Calculated properties

## ZnBeGe$_2$As$_4$ (I$\bar{4}$2m, #121)
r2SCAN+SOC results
remark: The undoped crystal's own electrons and holes change the coefficient by 10 μV/K or more up to 10¹⁹ per cm³ at 300 K, up to 10²⁰ at 600 K and up to 10²⁰ at 900 K, and the second set's often at heavier doping and lower temperature too. Those values, of which some even have their sign reversed, hang on the gap, and on giving electrons and holes the same relaxation time. r2SCAN can close a real gap. HSE06 gives these bands a gap of 0.37 eV
300 K conductivity-to-relaxation-time ratio (undoped): 0.65 ×10¹⁸ per Ω m s
600 K conductivity-to-relaxation-time ratio (undoped): 2.3 ×10¹⁸ per Ω m s
900 K conductivity-to-relaxation-time ratio (undoped): 4.9 ×10¹⁸ per Ω m s

## Cr$_2$BiSbO$_8$ (Cmmm, #65)
r2SCAN+U and HSE06 results
highest LO frequency of the IR-active modes: 731 cm⁻¹

## ZnSr$_2$N$_2$ (I4/mmm, #139), 600 K
r2SCAN results
lattice contribution to the thermal conductivity along a within one grain of size 100 nm: 2.6 W/mK
lattice contribution to the thermal conductivity along b within one grain of size 100 nm: 2.6 W/mK
grain-interior phonon thermal conductivity parallel to c at 100 nm grain size: 3.4 W/mK

## AuBS$_2$ (C2/c, #15)
r2SCAN+SOC results
intrinsic Seebeck coefficient along the direction of highest electrical conductivity at 900 K: 246 uV/K
S (undoped, second-best conducting axis, 900 K): 453 uV/K
intrinsic Seebeck coefficient along the least conductive principal axis at 900 K: 13 uV/K

## Nb$_2$MgO$_6$ (P2$_1$/c, #14), 300 K
r2SCAN results
lattice thermal conductivity (κ$_l$) along [100]: 6.2 W/mK
κ$_{lat}$ (b axis): 4.3 W/mK
κ$_L$,c: 5.1 W/mK

## GdFeO3-type RuSrO$_3$, 300 K
r2SCAN results
cubic anharmonicity of the forces at classical thermal amplitudes as a percentage of the harmonic term: 17
Γ$_{4ph}$ as a percentage of Γ$_{total}$ for heat-carrying phonons: 12
wave-like tunneling share of κ$_L$ in percent: 10

## SrCaZnSbP (Cmc21), holes
r2SCAN+SOC results
remark: The undoped crystal's own electrons and holes change the coefficient by 10 μV/K or more up to 10¹⁸ per cm³ at 600 K and up to 10¹⁹ at 900 K, and the second set's often at heavier doping and lower temperature too. Those values hang on the gap, and on giving electrons and holes the same relaxation time. r2SCAN usually makes a gap too narrow. HSE06 gives these bands a gap of 0.61 eV
Seebeck coefficient at 600 K and a carrier concentration of 1e+18 cm⁻³: 231 uV/K
Seebeck coefficient at 600 K and a carrier concentration of 1e+19 cm⁻³: 238 uV/K
Seebeck coefficient at 600 K and a carrier concentration of 1e+20 cm⁻³: 94 uV/K

## In$_3$MnMg$_2$S$_8$ (C2/m, #12), 300 K
r2SCAN results
phonon frequency at 50% of cumulative κ$_{lat}$ (grain size 100 nm): 51 cm⁻¹
phonon frequency at 90% of cumulative κ$_{lat}$ (grain size 100 nm): 189 cm⁻¹

## CsAgO (I4/mmm), at 300 K
r2SCAN+rVV10 results
lattice thermal conductivity (k$_L$): 1.5 W/mK
κ$_L$ (isotopically pure): 1.5 W/mK
κ$_L$ at 100 nm grain size: 1.2 W/mK
thermal diffusivity due to phonons: 1.0 mm²/s
isochoric heat capacity per unit volume: 1.43 MJ/(m³ K)
anharmonic linewidth/frequency (heat-capacity-weighted, %): 3.5

## LaAsS (Pnma)
r2SCAN results
⟨ω$_{ph}$⟩: 160 cm⁻¹
Debye characteristic temperature from the first moment of the phonon spectrum: 307 K
widest gap in the phonon density of states: 0 cm⁻¹
ZPE: 29.8 meV per atom
mass-specific isochoric heat capacity at 298 K: 0.288 J/(g K)

## Mg14MnFeO16 (Pmmm)
r2SCAN+U results
remark: without LO-TO splitting
maximum zone-center phonon frequency (no LO-TO splitting): 629 cm⁻¹

## V$_4$CoCuO$_{12}$ (P1, #1), 300 K
r2SCAN+U results
lattice thermal conductivity (κ$_l$) along [100]: 2.7 W/mK
κ$_{lat}$ (b axis): 2.0 W/mK
κ$_L$,c: 2.0 W/mK

## InGe$_2$TaO$_8$ (I$\bar{4}$m2, #119)
r2SCAN results
valence band edge slope dE_v/dT at room temperature with fixed lattice parameters: 0.46 meV/K
VBM ZPR (fixed lattice): 315 meV
VB edge energy shift ΔE$_v$ at room temperature excluding lattice expansion: 392 meV

## Bi4Se5S (C2/m)
r2SCAN+rVV10 results
distance to the convex hull: 87 meV per atom
energy of cohesion: 3.03 eV atom⁻¹
density: 7.06 g cm⁻³
SOC-corrected formation energy: -0.255 eV atom⁻¹

## TlH$_2$PO$_3$ (Pna2$_1$, #33)
r2SCAN results
remark: signs depend on the cell's orientation
SHG coefficient d$_{32}$: 1.05 pm/V
SHG coefficient d$_{31}$: 0.67 pm/V
SHG coefficient d$_{33}$: 0.44 pm/V

## Mg2MnSbO6 (P1)
r2SCAN+U and HSE06 results
remark: signs depend on the cell's orientation
piezoelectric matrix element d$_{31}$ (strain-charge form): 0.9 pC/N
piezoelectric matrix element d$_{32}$ (strain-charge form): 1.9 pC/N
piezoelectric matrix element d$_{33}$ (strain-charge form): -1.7 pC/N
piezoelectric matrix element d$_{34}$ (strain-charge form): -4.9 pC/N
piezoelectric matrix element d$_{35}$ (strain-charge form): 1.0 pC/N
piezoelectric matrix element d$_{36}$ (strain-charge form): -0.4 pC/N

## La$_4$N$_2$S$_3$ (Pnnm, #58)
r2SCAN results
electron Fröhlich parameter α$_e$: 1.93
binding energy of the electron polaron: 91 meV
electron polaron effective mass: 1.5 m_e
α$_h$: 2.39
hole polaron binding energy: 114 meV
m* (hole polaron): 2.7 m_e

## MnNa$_2$Cl$_4$ (Pbam, #55), 300 K
r2SCAN+U results
Λ$_{median}$ of heat-carrying phonons: 4.8 nm
v$_{median}$ of heat-carrying phonons: 2.1 km/s
median τ$_{ph}$ (heat carriers): 2.2 ps

## SnBaO$_2$ (P2$_1$/c, #14)
r2SCAN results
lattice vibrational free energy at 50 K: 40 meV per atom
lattice vibrational free energy at 100 K: 36 meV per atom
lattice vibrational free energy at 200 K: 17 meV per atom
lattice vibrational free energy at 298 K: -12 meV per atom
lattice vibrational free energy at 600 K: -140 meV per atom
lattice vibrational free energy at 1000 K: -369 meV per atom

## PtMg$_2$Si (P6$_3$/mmc, #194)
PBEsol+SOC results
Drude plasma frequency: 4.3 eV
RMS Fermi speed: 0.74 ×10⁶ m/s
electronic density of states N(E$_F$) for both spin directions: 0.22 per eV per atom
electron-phonon coupling strength: 0.27
electron–phonon transport coupling constant λ$_{tr}$: 0.25
median phonon energy weighted by α_tr²F(ω)/ω: 15 meV

## VMg$_2$N$_3$ (Cmc2$_1$, #36)
r2SCAN results
N a-axis RMS displacement at 298 K: 0.074 Å
rms displacement u$_{rms}$ of N along [010] at T = 298 K: 0.072 Å
rms displacement of N along c at 298 K: 0.087 Å

## TeS$_2$O$_8$ (C2/m, #12), free carriers (electrons)
r2SCAN+SOC results
Seebeck coefficient at 900 K and a carrier concentration of 1e+18 cm⁻³: -665 uV/K
Seebeck coefficient at 900 K and a carrier concentration of 1e+19 cm⁻³: -467 uV/K
Seebeck coefficient at 900 K and a carrier concentration of 1e+20 cm⁻³: -273 uV/K
Seebeck coefficient at 900 K and a carrier concentration of 1e+21 cm⁻³: -109 uV/K

## PtNa$_2$S$_2$ (Cmc2$_1$, #36)
r2SCAN results
refractive index for light polarized along the a axis: 2.858
refractive index for polarisation parallel to the b-axis: 2.045
refractive index n$_c$ (E ∥ c): 2.171

## TbCrTeO6 (P-31c)
r2SCAN+U results
remark: without LO-TO splitting
maximum zone-center phonon frequency (no LO-TO splitting): 744 cm⁻¹

## TiP2O6F2 (P-3m1), electrons
r2SCAN+SOC results
Seebeck coefficient at 900 K and a carrier concentration of 1e+18 cm⁻³: -794 uV/K
Seebeck coefficient at 900 K and a carrier concentration of 1e+19 cm⁻³: -596 uV/K
Seebeck coefficient at 900 K and a carrier concentration of 1e+20 cm⁻³: -400 uV/K
Seebeck coefficient at 900 K and a carrier concentration of 1e+21 cm⁻³: -220 uV/K

## ZnMn3Cr8S16 (R3m)
r2SCAN results
Zn RMS displacement per axis at 0 K: 0.045 Å
Mn RMS displacement per axis at 0 K: 0.046 Å
Cr RMS displacement per axis at 0 K: 0.041 Å
S RMS displacement per axis at 0 K: 0.048 Å

## Mg$_3$Te$_2$Se (Cc, #9), free carriers (electrons)
r2SCAN+SOC results
Seebeck coefficient at 600 K and a carrier concentration of 1e+18 cm⁻³: -414 uV/K
Seebeck coefficient at 600 K and a carrier concentration of 1e+19 cm⁻³: -234 uV/K
Seebeck coefficient at 600 K and a carrier concentration of 1e+20 cm⁻³: -141 uV/K

## BiCdS2Br (C2/m)
r2SCAN results
mean on-site force constant Φ$_{ii}$ of Bi: 105 N/m
mean on-site force constant Φ$_{ii}$ of Cd: 68 N/m
mean on-site force constant Φ$_{ii}$ of S: 102 N/m
mean on-site force constant Φ$_{ii}$ of Br: 46 N/m

## CaSr$_2$Ba$_3$Te$_6$ (C2/m, #12), 600 K
r2SCAN+rVV10 results
lattice contribution to the thermal conductivity along a within one grain of size 100 nm: 1.7 W/mK
lattice contribution to the thermal conductivity along b within one grain of size 100 nm: 1.8 W/mK
grain-interior phonon thermal conductivity parallel to c at 100 nm grain size: 1.8 W/mK

## Ti$_3$GeN (Cmcm, #63)
r2SCAN results
electron-phonon coupling strength: 0.33
relative contribution of the three lowest phonon branches to λ: 15 %
critical temperature for superconductivity: 0.00 K
superconducting critical temperature T$_c$ (anisotropic calculation): 0.00 K
electronic specific heat coefficient γ including electron-phonon enhancement: 7.2 mJ/(K² mol of formula units)
electronic density of states N(E$_F$) for both spin directions: 0.46 per eV per atom

## Rh$_4$SrAs$_2$ (P4$_2$/mnm, #136)
r2SCAN results
electron-phonon coupling strength: 0.34
relative contribution of the three lowest phonon branches to λ: 9 %
critical temperature for superconductivity: 0.00 K
superconducting critical temperature T$_c$ (anisotropic calculation): 0.00 K
electronic specific heat coefficient γ including electron-phonon enhancement: 12 mJ/(K² mol of formula units)
electronic density of states N(E$_F$) for both spin directions: 0.52 per eV per atom

## n = 3 Ruddlesden-Popper Ti$_3$Ca$_4$O$_{10}$
r2SCAN results
percentage change in lattice constant a for a volume change of 1%: 0.33
Δb/b (%) per 1% ΔV/V: 0.40
relative change in cell parameter c (%) for a relative volume change of 1%: 0.27